Computed values

[r2SCAN molecular dynamics] bare Pt(111), recoil ejection of Pt from the surface, kick 25° from the outward normal at a random open azimuth to the Pt atom, which has 9 Pt-Pt bonds to the surface and is outermost, 0.80 nm² cell at 0 K (remark: not checked against measurements; r2SCAN probably overstates the slab's magnetism): estimated asymptotic outward kinetic energy of Pt for an initial recoil energy of 10.52 eV = 0.40 eV, estimated asymptotic outward kinetic energy of Pt for an initial recoil energy of 11.23 eV = 1.15 eV